First-principles data

Q: What does DFT (r2SCAN) give for Zr6Ti12O (R-3m)?
A: The cell volume per atom is 19 Å^3/atom.